r²SCAN run on V₂MnRh₉ [P4/mmm, #123] finished: average net Bader charge per V atom = 1.30 e, average net Bader charge per Mn atom = 0.89 e, average net Bader charge per Rh atom = -0.39 e
r²SCAN run on KEuCr2O8 [C2/m] finished: average net Bader charge per K atom = 0.91 e, average net Bader charge per Eu atom = 2.21 e, average net Bader charge per Cr atom = 2.20 e, average net Bader charge per O atom = -0.94 e
r2SCAN+rVV10 run on C₁₁H₁₁NO₅Zn [P2₁, #4] finished: average net Bader charge per N atom = -1.11 e, average net Bader charge per H atom = 0.15 e, average net Bader charge per Zn atom = 1.33 e, average net Bader charge per C atom = 0.40 e, average net Bader charge per O atom = -1.24 e
r2SCAN+rVV10 run on C28H38Br2Cu2N2P2PtS2 [P-1] finished: average net Bader charge per S atom = 0.10 e, average net Bader charge per Br atom = -0.58 e
r²SCAN run on EuAu₃ [Cmcm, #63] finished: average net Bader charge per Eu atom = 1.49 e, average net Bader charge per Au atom = -0.50 e
r²SCAN run on Pt₂CuB [Cmcm, #63] finished: average net Bader charge per Pt atom = -0.35 e, average net Bader charge per Cu atom = 0.35 e, average net Bader charge per B atom = 0.35 e
r2SCAN+rVV10 run on KBiCdBr₆ [P3̄1c, #163] finished: average net Bader charge per K atom = 0.86 e, average net Bader charge per Bi atom = 1.54 e, average net Bader charge per Cd atom = 1.10 e, average net Bader charge per Br atom = -0.58 e
r²SCAN run on BaPtAl4Ge2 [R-3m] finished: average net Bader charge per Ba atom = 1.22 e, average net Bader charge per Pt atom = -4.06 e, average net Bader charge per Al atom = 1.84 e, average net Bader charge per Ge atom = -2.25 e
r²SCAN run on LaCuAuGa₂ [Imm2, #44] finished: average net Bader charge per La atom = 1.59 e, average net Bader charge per Cu atom = -0.32 e, average net Bader charge per Au atom = -1.00 e, average net Bader charge per Ga atom = -0.13 e
r²SCAN run on La₂PdGe₃ [Fmmm, #69] finished: average net Bader charge per La atom = 1.55 e, average net Bader charge per Pd atom = -0.93 e, average net Bader charge per Ge atom = -0.72 e
r²SCAN run on Ca₂VO₄Br [Pbcm, #57] finished: average net Bader charge per Ca atom = 1.64 e, average net Bader charge per V atom = 2.23 e, average net Bader charge per O atom = -1.18 e, average net Bader charge per Br atom = -0.79 e
r²SCAN run on Ca₅Zn₄Ga [P4/mmm, #123] finished: average net Bader charge per Ca atom = 1.29 e, average net Bader charge per Zn atom = -1.27 e, average net Bader charge per Ga atom = -1.40 e
r2SCAN+rVV10 run on Cs₆PbSe₄ [P6₃mc, #186] finished: average net Bader charge per Cs atom = 0.75 e, average net Bader charge per Pb atom = 0.73 e, average net Bader charge per Se atom = -1.30 e
r²SCAN run on ZrNiPdAl [P63mc] finished: average net Bader charge per Zr atom = 1.71 e, average net Bader charge per Ni atom = -1.41 e, average net Bader charge per Pd atom = -1.85 e, average net Bader charge per Al atom = 1.55 e
r2SCAN+rVV10 run on RaSeS₂ [P4̄2₁m, #113] finished: average net Bader charge per Ra atom = 1.52 e, average net Bader charge per Se atom = 0.07 e, average net Bader charge per S atom = -0.79 e
r2SCAN+rVV10 run on vacancy-ordered double perovskite cesium hexabromopalladate [Fm3̄m, #225] finished: average net Bader charge per Cs atom = 0.84 e, average net Bader charge per Pd atom = 0.72 e, average net Bader charge per Br atom = -0.40 e